Within r2SCAN on HSE06 geometries, the (S_C–C_i) defect complex in 4H-silicon carbide (4H polytype, charge +1, spin 1/2, on the hexagonal site of C, about C1 symmetry, nucleus: S with 4 Si at 2.14 to 2.20 Å, part of the defect, 2.68 Å from the atom with the most spin) is found to have an e²Qq/h of ³³S of 4.72 MHz and a net spin within the atom's Voronoi cell of 0.021 electrons.
The (S_O–H_i) defect complex in low quartz (silica) (charge 0, spin 1/2, about C1 symmetry, nucleus: S with 2 Si at 2.08 to 2.09 Å and 1 H at 2.21 Å, part of the defect, 2.21 Å from the atom with the most spin) was studied in DD-PBE0 on HSE06 geometries (remark: this charge is never the stable one; the sign means little, as η is near 1), where its e²Qq/h of ³³S equals -17.2 MHz.
Within HSE, the (Ga_As–S_As) defect complex in gallium arsenide (charge 0, spin 1/2, about C1 symmetry, nucleus: S with 4 Ga at 2.43 to 2.52 Å, part of the defect, 4.06 Å from the atom with the most spin) (remark: sensitive to the k-mesh) is found to have an e²Qq/h of ³³S of 4.78 MHz, an EFG asymmetry parameter η of 0.15 and a net spin within the atom's Voronoi cell of -0.001 electrons.